Relaxed structures from a DFT study of interstitial H at the (101) twin boundary in monoclinic HfO2

They can include metastable forms and reference structures, such as a clean host or a free molecule. Learned potentials proposed many of the starting structures, and made any amorphous part.

A periodic cell (HHf80O160, charge -1), relaxed in r2SCAN:
241
Lattice="5.1817 7.9432 0 -5.1817 7.9432 0 0 0 33.8204" pbc="T T T"
Hf -2.71 7.991 0.145
Hf 2.471 7.991 0.145
O -3.834 6.028 0.206
O 1.347 6.028 0.206
O -1.036 9.165 0.323
O 4.146 9.165 0.323
O -1.595 6.911 1.514
O 3.587 6.91 1.514
O 1.253 3.852 1.581
Hf -0.187 5.47 1.649
O 1.252 11.795 1.582
Hf -0.186 13.413 1.649
Hf 0.2 2.03 1.759
O -1.367 3.722 1.84
Hf 0.2 9.972 1.759
O -1.367 11.666 1.841
O -3.606 8.445 1.927
O 1.576 8.445 1.927
O -0.987 8.978 3.146
O 4.195 8.977 3.146
O 1.278 5.9 3.169
O 1.278 13.843 3.17
Hf -2.36 7.493 3.379
Hf 2.822 7.494 3.379
Hf 2.389 4.067 3.469
Hf 2.388 12.01 3.469
O 0.964 2.617 3.699
O -1.244 5.679 3.672
O 0.964 10.56 3.699
O -1.244 13.623 3.672
O -1.649 3.036 4.82
O -3.853 7.943 4.846
O 1.329 7.943 4.845
O -1.648 10.98 4.821
Hf -0.211 1.612 5.045
Hf -0.211 9.555 5.045
Hf 0.228 6.119 5.154
Hf 0.227 14.062 5.156
O -1.329 7.729 5.341
O 3.853 7.729 5.341
O 1.705 4.735 5.375
O 1.705 12.678 5.375
O 1.273 2.058 6.533
O -0.881 5.047 6.509
O 1.272 10.001 6.532
O -0.88 12.99 6.511
Hf -2.357 3.661 6.736
Hf -2.357 11.606 6.737
Hf -2.803 8.177 6.836
Hf 2.379 8.177 6.836
O -1.246 9.782 7.026
O 3.936 9.781 7.026
O -4.288 6.805 7.068
O 0.893 6.805 7.066
O 1.345 4.113 8.215
O -1.698 7.088 8.182
O 3.485 7.087 8.182
O 1.345 12.055 8.215
Hf -0.21 5.713 8.418
Hf -0.209 13.656 8.423
Hf 0.233 2.286 8.514
Hf 0.232 10.227 8.515
O -1.322 3.885 8.716
O -3.458 8.857 8.748
O 1.723 8.856 8.748
O -1.322 11.828 8.719
O -3.91 6.162 9.906
O 1.271 6.162 9.901
O -0.871 9.137 9.866
O 4.314 9.137 9.864
Hf -2.359 7.764 10.098
Hf 2.83 7.765 10.095
Hf -2.803 4.334 10.199
Hf 2.382 4.335 10.203
O 0.901 2.954 10.425
O -1.248 5.939 10.393
O 0.9 10.895 10.424
O -1.247 13.883 10.397
O -1.687 3.254 11.553
O -3.832 8.219 11.591
O 1.353 8.217 11.584
O -1.683 11.202 11.56
Hf -0.205 1.878 11.783
Hf -0.207 9.82 11.781
Hf 0.242 6.39 11.867
Hf 0.236 14.327 11.895
O 1.681 4.971 12.111
O -1.306 7.993 12.082
O 3.873 7.995 12.081
O 1.675 12.903 12.11
O -0.936 5.366 13.213
O -0.928 13.317 13.235
O 1.27 2.333 13.267
O 1.275 10.255 13.271
Hf -2.377 3.909 13.464
Hf -2.36 11.873 13.473
Hf 2.386 8.438 13.551
Hf -2.797 8.453 13.552
O -1.246 2.091 13.763
O -4.17 6.97 13.785
O 0.994 6.969 13.773
O -1.241 10.035 13.764
O -1.562 7.478 14.986
O 3.647 7.502 14.968
O 1.379 4.327 15.099
Hf -0.216 5.939 15.104
O 1.378 12.246 15.083
Hf -0.157 13.9 15.181
Hf 0.251 2.549 15.279
O -1.253 4.137 15.326
Hf 0.239 10.477 15.289
O -1.229 12.077 15.34
O -3.541 9.031 15.421
O 1.614 9.004 15.439
O 1.175 6.746 16.561
O -4.099 6.783 16.616
O -1.306 9.897 16.738
O 3.875 9.93 16.723
Hf -2.419 7.939 16.781
Hf 2.881 8.039 16.759
H 1.569 5.952 17.001
Hf -2.414 3.989 17.073
O -1.242 5.939 17.109
O 3.874 5.949 17.108
Hf -2.366 11.83 17.063
O 1.079 2.81 17.224
O 1.072 10.775 17.231
O 1.615 5.104 18.348
O 1.649 13.027 18.433
O -1.24 8.113 18.512
O 3.963 8.146 18.524
Hf 0.23 14.461 18.551
Hf -0.145 2.015 18.682
Hf 0.162 6.531 18.674
O 1.374 8.259 18.749
Hf -0.146 9.931 18.675
O -3.789 8.283 18.751
O -1.565 3.513 18.863
O -1.567 11.439 18.882
O 1.001 3.039 20.059
O -1.26 6.078 20.109
O 3.923 6.08 20.07
O 1.001 10.951 20.062
Hf -2.809 4.482 20.301
Hf 2.396 4.498 20.288
Hf -2.389 7.924 20.395
Hf 2.826 7.923 20.379
O -0.916 1.41 20.631
O -3.922 6.311 20.588
O 1.252 6.295 20.578
O -0.912 9.327 20.623
O -3.497 8.975 21.741
O 1.684 8.955 21.735
O -1.314 4.036 21.77
O -1.318 11.977 21.751
Hf 0.229 2.44 21.971
Hf 0.229 10.362 21.964
Hf -0.213 5.859 22.097
Hf -0.208 13.804 22.067
O 1.353 4.265 22.26
O -1.706 7.231 22.302
O 3.481 7.23 22.285
O 1.343 12.195 22.26
O -4.295 6.946 23.422
O 0.892 6.943 23.431
O -1.251 1.975 23.452
O -1.251 9.92 23.45
Hf -2.807 8.322 23.658
Hf 2.38 8.318 23.65
Hf -2.365 3.799 23.755
Hf -2.361 11.746 23.752
O 1.263 2.209 23.95
O 1.266 10.141 23.945
O -0.867 5.166 23.995
O -0.867 13.111 23.98
O 1.726 4.902 25.102
O -1.327 7.864 25.133
O 3.855 7.863 25.13
O 1.723 12.842 25.099
Hf 0.231 6.268 25.346
Hf 0.227 14.209 25.334
Hf -0.214 1.75 25.43
Hf -0.213 9.692 25.43
O -3.84 8.093 25.636
O 1.344 8.095 25.638
O -1.71 3.116 25.667
O -1.707 11.061 25.666
O 0.885 2.845 26.782
O -1.248 5.812 26.824
O 0.885 10.788 26.782
O -1.248 13.757 26.821
Hf 2.377 4.212 27.013
Hf 2.375 12.156 27.015
Hf -2.36 7.638 27.114
Hf 2.823 7.639 27.113
O -3.914 6.038 27.317
O 1.269 6.038 27.32
O -0.88 9.021 27.34
O 4.302 9.021 27.34
O -1.333 3.76 28.508
O -3.476 8.716 28.475
O 1.706 8.715 28.475
O -1.332 11.704 28.508
Hf 0.225 2.152 28.694
Hf 0.225 10.095 28.694
Hf -0.215 5.586 28.805
Hf -0.214 13.53 28.803
O 1.327 3.977 29.006
O -1.654 7.009 29.029
O 3.529 7.009 29.029
O 1.327 11.92 29.006
O -4.223 6.594 30.15
O 0.959 6.594 30.151
O -1.245 9.652 30.178
O 3.937 9.653 30.178
Hf -2.796 8.042 30.38
Hf 2.386 8.041 30.379
Hf -2.362 11.466 30.469
Hf 2.82 11.466 30.469
O -0.989 5.008 30.704
O -3.906 9.875 30.682
O 1.276 9.875 30.682
O -0.988 12.951 30.704
O 1.576 4.476 31.923
O 1.575 12.419 31.923
O -1.37 7.695 32.011
O 3.812 7.695 32.01
Hf 0.199 6.002 32.09
Hf 0.199 13.945 32.089
Hf -0.188 1.499 32.2
Hf -0.188 9.442 32.2
O -1.596 2.94 32.336
O -3.931 7.825 32.269
O 1.251 7.825 32.269
O -1.596 10.883 32.335
O -1.036 5.192 33.528
O -1.036 13.136 33.528
O -3.835 9.999 33.645
O 1.347 9.999 33.645
Hf 2.471 4.02 33.703
Hf 2.471 11.963 33.703

A periodic cell (HHf80O160, charge -1), relaxed in r2SCAN:
241
Lattice="5.1817 7.9432 0 -5.1817 7.9432 0 0 0 33.8204" pbc="T T T"
Hf -2.723 7.982 0.149
Hf 2.459 7.982 0.149
O -3.847 6.019 0.21
O 1.335 6.019 0.21
O -1.049 9.157 0.327
O 4.133 9.157 0.327
O -1.607 6.902 1.518
O 3.575 6.902 1.518
O 1.24 3.844 1.585
O 1.24 11.787 1.585
Hf -0.199 5.462 1.653
Hf -0.199 13.405 1.653
Hf 0.188 2.021 1.764
O -1.38 3.715 1.845
Hf 0.188 9.964 1.763
O -1.38 11.658 1.845
O -3.618 8.437 1.931
O 1.563 8.437 1.931
O 1.266 5.892 3.173
O -0.999 8.97 3.15
O 4.183 8.97 3.151
O 1.266 13.835 3.173
Hf -2.372 7.486 3.383
Hf 2.81 7.486 3.384
Hf 2.376 4.059 3.474
Hf 2.377 12.002 3.474
O 0.951 2.61 3.704
O -1.256 5.672 3.676
O 0.951 10.553 3.703
O -1.256 13.616 3.676
O -1.661 3.029 4.825
O -3.865 7.936 4.849
O 1.317 7.936 4.849
O -1.661 10.972 4.825
Hf -0.223 9.547 5.05
Hf -0.223 1.605 5.05
Hf 0.216 6.112 5.16
Hf 0.216 14.055 5.16
O -1.341 7.722 5.346
O 3.841 7.723 5.346
O 1.694 4.729 5.38
O 1.694 12.672 5.38
O 1.261 2.052 6.537
O -0.891 5.039 6.515
O 1.261 9.995 6.537
O -0.892 12.982 6.515
Hf -2.368 3.656 6.742
Hf -2.369 11.598 6.741
Hf -2.815 8.171 6.841
Hf 2.368 8.171 6.842
O -1.257 9.774 7.031
O 3.925 9.775 7.032
O -4.302 6.8 7.071
O 0.881 6.801 7.072
O 1.333 4.106 8.221
O -1.712 7.079 8.185
O 3.472 7.081 8.188
O 1.334 12.05 8.218
Hf -0.22 5.707 8.426
Hf -0.221 13.65 8.425
Hf 0.22 2.279 8.522
Hf 0.221 10.224 8.518
O -1.334 3.879 8.723
O -1.334 11.821 8.722
O -3.467 8.854 8.753
O 1.715 8.856 8.754
O -3.923 6.158 9.905
O 1.261 6.158 9.907
O -0.878 9.127 9.868
O 4.306 9.128 9.872
Hf -2.369 7.756 10.1
Hf 2.816 7.76 10.102
Hf -2.81 4.332 10.208
Hf 2.369 4.33 10.204
O 0.887 2.951 10.433
O -1.256 5.934 10.399
O 0.883 10.901 10.43
O -1.259 13.875 10.4
O -1.697 3.246 11.559
O -3.84 8.211 11.591
O 1.34 8.219 11.591
O -1.708 11.183 11.561
Hf -0.214 1.869 11.792
Hf -0.22 9.813 11.777
Hf 0.229 6.382 11.888
Hf 0.222 14.323 11.887
O 1.677 4.969 12.116
O -1.322 7.984 12.089
O 3.861 7.987 12.088
O 1.69 12.931 12.12
O -0.911 5.346 13.227
O -0.929 13.285 13.221
O 1.26 2.304 13.293
O 1.262 10.286 13.255
Hf -2.355 3.932 13.471
Hf -2.382 11.861 13.47
Hf -2.807 8.419 13.553
Hf 2.373 8.449 13.556
O -1.256 2.087 13.773
O -4.235 7.003 13.794
O 0.975 6.984 13.786
O -1.254 10.021 13.773
O -1.624 7.411 14.992
O 3.575 7.471 14.988
O 1.364 4.325 15.086
O 1.384 12.284 15.078
Hf -0.176 5.96 15.172
Hf 0.27 10.522 15.214
Hf -0.219 13.902 15.163
Hf 0.211 2.545 15.302
O -1.242 4.137 15.36
O 1.612 9.038 15.419
O -1.257 12.082 15.353
O -3.502 9.039 15.468
H -2.19 9.807 15.934
O -4.186 6.739 16.626
O 1.02 6.795 16.634
O -1.415 9.866 16.568
O 3.837 9.899 16.733
Hf -2.473 7.756 16.834
Hf 2.732 7.951 16.789
Hf -2.461 3.943 17.065
O -1.357 5.911 17.146
O 3.802 5.961 17.118
Hf -2.494 12.034 17.071
O 1.021 2.865 17.228
O 0.955 10.764 17.204
O 1.586 12.985 18.431
O 1.593 5.097 18.46
O 3.925 8.114 18.514
O -1.254 8.157 18.483
Hf 0.202 6.544 18.583
Hf 0.181 14.438 18.584
Hf -0.189 1.993 18.668
O -3.812 8.243 18.732
Hf -0.162 9.962 18.733
O 1.364 8.301 18.769
O -1.616 11.423 18.808
O -1.613 3.481 18.865
O 0.982 3 20.059
O -1.281 6.076 20.073
O 3.903 6.05 20.087
O 0.975 10.947 20.08
Hf -2.811 4.492 20.296
Hf 2.356 4.477 20.309
Hf -2.392 7.91 20.381
Hf 2.8 7.904 20.387
O -3.944 6.302 20.587
O 1.241 6.313 20.6
O -0.935 9.332 20.637
O 4.25 9.33 20.624
O -3.514 8.948 21.739
O 1.673 8.955 21.744
O -1.323 4.029 21.761
O -1.326 11.956 21.762
Hf 0.213 2.415 21.961
Hf 0.218 10.358 21.992
Hf -0.226 5.857 22.075
Hf -0.226 13.789 22.076
O 1.335 4.248 22.259
O -1.717 7.222 22.29
O 3.473 7.222 22.295
O 1.336 12.188 22.262
O -4.305 6.927 23.428
O 0.876 6.933 23.43
O -1.266 1.969 23.453
O -1.266 9.903 23.459
Hf -2.822 8.306 23.653
Hf 2.364 8.307 23.653
Hf -2.371 3.794 23.755
Hf -2.377 11.73 23.756
O 1.25 2.191 23.948
O -0.883 5.161 23.988
O 1.251 10.135 23.955
O -0.884 13.098 23.987
O 1.709 4.887 25.103
O -1.342 7.852 25.135
O 3.842 7.853 25.133
O 1.709 12.829 25.103
Hf 0.215 6.255 25.34
Hf 0.214 14.197 25.338
Hf -0.227 1.739 25.43
Hf -0.228 9.68 25.437
O -3.855 8.081 25.638
O 1.328 8.082 25.64
O -1.718 3.11 25.669
O -1.721 11.051 25.67
O 0.874 2.831 26.784
O -1.263 5.804 26.826
O 0.873 10.775 26.786
O -1.263 13.746 26.825
Hf 2.362 4.202 27.016
Hf 2.362 12.144 27.016
Hf -2.375 7.627 27.116
Hf 2.808 7.628 27.116
O -3.927 6.025 27.321
O 1.255 6.027 27.321
O -0.896 9.011 27.344
O 4.285 9.013 27.341
O -1.346 3.751 28.511
O -3.492 8.702 28.478
O 1.691 8.703 28.479
O -1.346 11.695 28.512
Hf 0.211 2.141 28.696
Hf 0.211 10.085 28.699
Hf -0.228 5.577 28.807
Hf -0.228 13.52 28.807
O 1.313 3.966 29.008
O -1.666 7.001 29.032
O 3.516 7.001 29.032
O 1.313 11.909 29.009
O -4.235 6.582 30.154
O 0.947 6.582 30.154
O -1.26 9.644 30.181
O 3.923 9.644 30.181
Hf -2.809 8.032 30.383
Hf 2.373 8.032 30.383
Hf -2.376 11.457 30.473
Hf 2.807 11.457 30.473
O -1.002 4.999 30.707
O -3.919 9.865 30.685
O 1.263 9.865 30.685
O -1.003 12.942 30.707
O 1.561 4.465 31.927
O 1.561 12.409 31.927
O -1.383 7.687 32.014
O 3.799 7.687 32.014
Hf 0.186 5.993 32.093
Hf 0.186 13.936 32.093
Hf -0.201 1.49 32.204
Hf -0.201 9.433 32.204
O -1.609 2.931 32.339
O -3.944 7.815 32.273
O 1.238 7.815 32.273
O -1.609 10.874 32.339
O -1.049 5.184 33.532
O -1.049 13.127 33.532
O 1.335 2.047 33.648
O 1.334 9.99 33.648
Hf 2.459 4.011 33.707
Hf 2.459 11.954 33.707

A periodic cell (HHf80O160, charge -1), relaxed in r2SCAN:
241
Lattice="5.1817 7.9432 0 -5.1817 7.9432 0 0 0 33.8204" pbc="T T T"
Hf -2.718 7.964 0.133
Hf 2.464 7.964 0.133
O -3.842 5.998 0.194
O 1.34 5.998 0.194
O -1.045 9.139 0.309
O 4.136 9.139 0.309
O -1.603 6.885 1.502
O 3.579 6.885 1.502
O 1.239 3.823 1.569
Hf -0.197 5.443 1.638
O 1.239 11.766 1.569
Hf -0.197 13.386 1.638
Hf 0.19 2 1.749
Hf 0.19 9.943 1.749
O -1.381 3.698 1.824
O -1.381 11.641 1.824
O -3.62 8.413 1.912
O 1.562 8.413 1.912
O -1.004 8.952 3.131
O 4.178 8.952 3.131
O 1.267 5.869 3.157
O 1.267 13.812 3.157
Hf -2.374 7.464 3.369
Hf 2.808 7.465 3.368
Hf 2.376 4.035 3.46
Hf 2.377 11.978 3.459
O 0.954 2.583 3.685
O -1.257 5.652 3.657
O 0.954 10.526 3.685
O -1.257 13.595 3.657
O -1.657 3.009 4.804
O -3.868 7.908 4.832
O 1.314 7.908 4.831
O -1.657 10.952 4.804
Hf -0.224 1.581 5.035
Hf -0.225 9.524 5.034
Hf 0.213 6.084 5.147
Hf 0.212 14.027 5.148
O -1.343 7.7 5.324
O 3.839 7.7 5.324
O 1.689 4.701 5.361
O 1.69 12.644 5.36
O 1.26 2.02 6.517
O -0.898 5.012 6.494
O 1.26 9.963 6.516
O -0.897 12.954 6.494
Hf -2.375 11.57 6.73
Hf 2.808 11.571 6.729
Hf -2.816 8.139 6.831
Hf 2.366 8.139 6.83
O -1.261 9.751 7.005
O 3.921 9.751 7.007
O -4.307 6.771 7.054
O 0.876 6.772 7.053
O 1.326 4.071 8.199
O -1.712 7.049 8.161
O 3.47 7.044 8.161
O 1.328 12.015 8.197
Hf -0.223 5.673 8.414
Hf -0.221 13.612 8.416
Hf 0.212 2.243 8.515
Hf 0.214 10.187 8.51
O -1.34 3.848 8.699
O -3.467 8.828 8.733
O 1.717 8.828 8.733
O -1.343 11.79 8.697
O -0.883 9.09 9.837
O 4.304 9.082 9.841
O -3.924 6.109 9.887
O 1.255 6.111 9.886
Hf -2.376 7.723 10.091
Hf 2.812 7.715 10.086
Hf 2.366 4.286 10.207
Hf 2.375 12.228 10.21
O 0.855 2.936 10.417
O -1.267 5.897 10.368
O 0.857 10.888 10.411
O -1.259 13.833 10.371
O -1.712 3.174 11.546
O 1.326 8.175 11.544
O -1.742 11.121 11.537
O -3.847 8.171 11.557
Hf -0.21 1.811 11.788
Hf -0.231 9.785 11.775
Hf 0.198 6.33 11.88
Hf 0.22 14.263 11.885
O 3.847 7.929 12.043
O -1.332 7.952 12.049
O 1.713 4.974 12.12
O 1.735 12.917 12.11
O 1.244 2.27 13.241
O -0.906 5.265 13.202
O 1.238 10.241 13.219
O -0.851 13.152 13.187
Hf -2.363 3.861 13.475
Hf -2.798 8.409 13.549
Hf 2.329 8.373 13.495
Hf -2.396 11.817 13.49
O 0.843 7.01 13.74
O -1.261 9.995 13.746
O -1.288 1.981 13.769
O -4.283 7.022 13.772
O 3.302 7.124 14.807
O -1.591 7.38 14.968
O 1.392 4.213 15.121
O 1.392 12.192 15.05
Hf -0.139 5.895 15.177
Hf -0.215 13.91 15.158
O -1.228 4.082 15.33
Hf 0.214 10.457 15.272
Hf 0.101 2.33 15.382
O -3.428 9.065 15.399
O 1.673 9.054 15.38
O -1.236 12.057 15.352
H 4.767 8.367 16.008
O -4.003 6.623 16.576
O 1.086 6.79 16.595
Hf 2.852 7.974 16.671
O -1.303 9.878 16.722
Hf -2.429 7.901 16.754
O 3.661 10.073 16.856
Hf -2.483 4.022 17.039
Hf -2.489 11.86 17.01
O -1.265 5.898 17.105
O -1.281 13.893 17.088
O 1.011 2.727 17.245
O 1.003 10.804 17.21
O 1.623 5.022 18.39
Hf 0.243 6.502 18.513
O -1.229 8.09 18.474
O 3.939 8.12 18.497
O 1.605 12.998 18.48
Hf 0.213 14.444 18.508
Hf -0.173 9.919 18.641
Hf -0.255 2.021 18.695
O -3.789 8.211 18.719
O 1.374 8.261 18.767
O -1.575 11.435 18.813
O -1.551 3.59 18.879
O 0.994 2.978 20.061
O -1.241 6.077 20.088
O 3.938 6.054 20.062
O 1.003 10.924 20.058
Hf 2.393 4.446 20.25
Hf -2.804 4.475 20.294
Hf -2.369 7.883 20.343
Hf 2.806 7.878 20.344
O -3.904 6.298 20.615
O 1.287 6.26 20.562
O -0.962 9.35 20.596
O 4.208 9.357 20.625
O -3.514 8.918 21.726
O 1.658 8.901 21.725
O -1.304 4.023 21.774
O -1.309 11.962 21.75
Hf 0.236 2.4 21.947
Hf 0.23 10.334 21.925
Hf -0.202 5.839 22.037
Hf -0.207 13.783 22.041
O 1.351 4.224 22.251
O -1.664 7.237 22.284
O 3.509 7.227 22.274
O 1.342 12.164 22.262
O -1.252 1.958 23.449
O -4.279 6.904 23.424
O 0.911 6.896 23.418
O -1.253 9.906 23.443
Hf -2.802 8.286 23.62
Hf 2.379 8.285 23.622
Hf -2.358 3.779 23.733
Hf -2.357 11.724 23.727
O 1.27 2.17 23.937
O 1.271 10.106 23.934
O -0.886 5.166 23.976
O -0.886 13.104 23.974
O 1.711 4.856 25.093
O -1.324 7.847 25.123
O 3.857 7.844 25.124
O 1.711 12.801 25.095
Hf 0.228 6.235 25.314
Hf 0.228 14.179 25.316
Hf -0.212 1.724 25.41
Hf -0.212 9.669 25.406
O -3.843 8.064 25.629
O 1.339 8.062 25.626
O -1.688 3.11 25.658
O -1.689 11.053 25.655
O 0.896 2.805 26.775
O -1.253 5.799 26.816
O 0.896 10.749 26.773
O -1.253 13.741 26.816
Hf 2.376 4.182 26.994
Hf 2.375 12.126 26.997
Hf -2.362 7.618 27.097
Hf 2.819 7.617 27.097
O -3.912 6.006 27.308
O 1.27 6.004 27.307
O -0.896 9.01 27.327
O 4.285 9.009 27.328
O -1.333 3.742 28.499
O -3.491 8.677 28.466
O 1.69 8.676 28.466
O -1.333 11.685 28.498
Hf 0.222 2.124 28.681
Hf 0.221 10.067 28.68
Hf -0.216 5.565 28.791
Hf -0.217 13.508 28.791
O 1.322 3.947 28.995
O -1.644 6.998 29.019
O 3.537 6.997 29.019
O 1.322 11.89 28.994
O -4.216 6.557 30.142
O 0.965 6.557 30.142
O -1.251 9.634 30.167
O 3.93 9.634 30.167
Hf -2.8 8.014 30.368
Hf 2.382 8.014 30.368
Hf -2.367 11.445 30.459
Hf 2.814 11.445 30.459
O -1 4.99 30.692
O -3.909 9.846 30.669
O 1.273 9.846 30.669
O -1 12.933 30.692
O 1.564 4.443 31.914
O 1.564 12.387 31.913
O -1.376 7.673 31.997
O 3.806 7.673 31.997
Hf 0.194 5.975 32.079
Hf 0.194 13.918 32.079
Hf -0.194 1.476 32.189
Hf -0.194 9.419 32.188
O -1.599 2.918 32.325
O -3.939 7.798 32.258
O 1.243 7.798 32.257
O -1.6 10.861 32.325
O -1.046 5.171 33.515
O -1.046 13.114 33.515
O -3.841 9.971 33.633
O 1.341 9.971 33.632
Hf 2.463 3.993 33.695
Hf 2.463 11.936 33.695

A periodic cell (HHf80O160, charge -1), relaxed in r2SCAN:
241
Lattice="5.1817 7.9432 0 -5.1817 7.9432 0 0 0 33.8204" pbc="T T T"
O -3.789 5.982 0.215
O 1.393 5.982 0.215
Hf -2.665 7.948 0.151
Hf 2.517 7.949 0.151
O -0.993 9.124 0.33
O 4.189 9.124 0.33
O -1.55 6.87 1.522
O 3.632 6.87 1.522
O 1.292 3.807 1.589
O 1.292 11.75 1.589
Hf -0.145 5.427 1.655
Hf -0.144 13.37 1.655
Hf 0.243 1.983 1.766
O -1.327 3.681 1.845
Hf 0.243 9.926 1.766
O -1.327 11.624 1.845
O -3.567 8.396 1.932
O 1.614 8.396 1.932
O 1.32 5.853 3.176
O -0.95 8.935 3.151
O 4.232 8.935 3.151
O 1.32 13.795 3.176
Hf -2.321 7.448 3.385
Hf 2.861 7.449 3.385
Hf 2.429 4.019 3.476
Hf 2.429 11.962 3.476
O 1.008 2.565 3.704
O -1.205 5.635 3.676
O 1.008 10.508 3.704
O -1.205 13.579 3.676
O -1.604 2.993 4.823
O -1.605 10.936 4.823
O -3.816 7.892 4.851
O 1.366 7.892 4.85
Hf -0.172 1.564 5.051
Hf -0.173 9.508 5.05
Hf 0.265 6.068 5.163
Hf 0.265 14.01 5.163
O -1.29 7.683 5.343
O 3.892 7.683 5.343
O 1.739 4.682 5.379
O 1.74 12.625 5.378
O -0.848 4.998 6.511
O -3.87 9.945 6.537
O 1.311 9.946 6.535
O -0.848 12.94 6.511
Hf -2.321 3.611 6.744
Hf -2.323 11.554 6.744
Hf -2.765 8.121 6.847
Hf 2.417 8.122 6.844
O -1.211 9.734 7.024
O 3.972 9.733 7.025
O -4.253 6.751 7.07
O 0.93 6.752 7.07
O 1.378 4.053 8.217
O -1.66 7.033 8.182
O 3.523 7.033 8.18
O 1.378 11.998 8.213
Hf -0.174 5.659 8.43
Hf -0.173 13.599 8.429
Hf 0.265 2.226 8.529
Hf 0.265 10.169 8.525
O -1.287 3.832 8.714
O 1.762 8.805 8.749
O -1.289 11.776 8.714
O -3.422 8.802 8.752
O -3.875 6.099 9.901
O 1.306 6.095 9.901
O -0.84 9.074 9.856
O 4.349 9.075 9.862
Hf -2.328 7.704 10.112
Hf 2.861 7.704 10.104
Hf -2.763 4.267 10.216
Hf 2.416 4.274 10.215
O 0.925 2.905 10.432
O -1.217 5.881 10.389
O 0.917 10.851 10.423
O -1.213 13.824 10.39
O -1.65 3.18 11.549
O 1.373 8.148 11.562
O -3.801 8.155 11.589
O -1.666 11.129 11.554
Hf -0.162 1.808 11.802
Hf -0.185 9.757 11.786
Hf 0.253 6.314 11.901
Hf 0.272 14.255 11.897
O 1.737 4.933 12.123
O -1.29 7.931 12.077
O 3.899 7.935 12.067
O 1.754 12.874 12.109
O -0.873 5.275 13.238
O 1.285 10.197 13.225
O -0.846 13.196 13.213
O 1.309 2.25 13.285
Hf -2.314 3.858 13.482
Hf 2.386 8.386 13.523
Hf -2.329 11.809 13.488
Hf -2.764 8.382 13.591
O -1.218 2.029 13.764
O -4.187 6.938 13.783
O 0.956 6.967 13.765
O -1.231 9.968 13.761
O 3.494 7.253 14.843
O -1.519 7.428 14.995
O 1.4 12.122 14.992
O 1.42 4.237 15.09
Hf -0.101 5.924 15.211
Hf -0.156 13.878 15.176
Hf 0.221 2.474 15.335
Hf 0.25 10.391 15.284
O -1.2 12.019 15.34
O -1.234 4.125 15.408
O 1.707 9.014 15.418
O -3.571 8.913 15.469
O -3.727 6.214 16.526
O 1.147 6.758 16.617
H 4.938 7.605 16.621
Hf 2.938 7.907 16.703
O 3.975 9.747 16.67
O -1.277 9.82 16.718
Hf -2.378 7.894 16.823
Hf -2.691 4.345 16.973
Hf -2.407 11.841 17.062
O -1.318 13.71 17.118
O 1.063 2.8 17.242
O -1.214 5.984 17.151
O 1.023 10.85 17.211
O 1.69 5.032 18.436
Hf 0.135 14.477 18.385
O -1.194 8.098 18.526
Hf -0.283 2.062 18.632
Hf 0.309 6.498 18.554
O -3.748 8.148 18.604
O 3.888 8.115 18.589
O 1.527 13.036 18.625
O -1.622 3.57 18.696
Hf -0.101 9.898 18.687
O 1.38 8.258 18.818
O -1.537 11.382 18.849
O 1.004 2.987 20.037
O -1.173 6.039 20.093
O 1.071 10.88 20.089
O -1.155 13.99 20.076
Hf 2.44 4.424 20.278
Hf -2.757 4.45 20.316
Hf -2.33 7.846 20.363
Hf 2.852 7.867 20.403
O 1.354 6.25 20.607
O -0.919 9.342 20.628
O 4.212 9.416 20.608
O -3.764 6.297 20.758
O -3.473 8.908 21.725
O -1.249 4.021 21.791
O 1.696 8.879 21.774
O -1.254 11.955 21.773
Hf 0.276 2.386 21.932
Hf 0.273 10.313 21.957
Hf -0.146 5.83 22.062
Hf -0.129 13.774 22.055
O 1.403 4.196 22.259
O 3.599 7.244 22.298
O -1.573 7.26 22.295
O 1.394 12.125 22.286
O 0.99 6.862 23.448
O -1.197 1.95 23.464
O -4.211 6.891 23.46
O -1.202 9.901 23.471
Hf -2.746 8.28 23.634
Hf 2.436 8.273 23.655
Hf -2.303 11.715 23.745
Hf -2.303 3.763 23.753
O 1.327 2.151 23.952
O -0.843 5.165 23.994
O 1.327 10.088 23.973
O -0.835 13.101 23.994
O 1.756 4.832 25.117
O -1.27 7.836 25.141
O 1.761 12.779 25.119
O 3.915 7.835 25.15
Hf 0.284 6.22 25.337
Hf 0.284 14.165 25.337
Hf -0.151 1.712 25.425
Hf -0.16 9.657 25.431
O -1.625 3.101 25.679
O 1.393 8.044 25.654
O -3.787 8.054 25.657
O -1.629 11.046 25.678
O 0.954 2.787 26.799
O -1.199 5.785 26.838
O 0.954 10.73 26.801
O -1.2 13.728 26.84
Hf 2.429 4.167 27.016
Hf 2.43 12.11 27.016
Hf -2.308 7.604 27.117
Hf 2.876 7.603 27.12
O -3.857 5.989 27.331
O 1.324 5.988 27.33
O -0.845 8.996 27.351
O 4.337 8.998 27.35
O -1.279 3.727 28.522
O -3.438 8.659 28.491
O 1.743 8.658 28.491
O -1.279 11.669 28.522
Hf 0.275 2.108 28.701
Hf 0.276 10.052 28.702
Hf -0.163 5.549 28.811
Hf -0.163 13.491 28.811
O 1.375 3.931 29.018
O -1.588 6.983 29.042
O 3.594 6.984 29.043
O 1.375 11.875 29.019
O -4.163 6.54 30.165
O 1.019 6.54 30.165
O -1.198 9.618 30.19
O 3.984 9.618 30.19
Hf -2.747 7.997 30.387
Hf 2.434 7.997 30.388
Hf -2.314 11.428 30.479
Hf 2.868 11.429 30.479
O -0.948 4.975 30.715
O -3.855 9.83 30.692
O 1.327 9.83 30.692
O -0.949 12.918 30.714
O 1.616 4.426 31.935
O 1.616 12.37 31.935
O -1.325 7.657 32.021
O 3.857 7.658 32.021
Hf 0.246 5.958 32.098
Hf 0.246 13.902 32.098
Hf -0.141 1.46 32.207
Hf -0.142 9.403 32.207
O -1.546 2.902 32.346
O -3.888 7.782 32.279
O 1.294 7.782 32.279
O -1.546 10.846 32.346
O -0.993 5.154 33.536
O -0.993 13.097 33.536
Hf 2.516 3.976 33.714
O -3.787 9.954 33.654
O 1.394 9.954 33.654
Hf 2.516 11.919 33.714
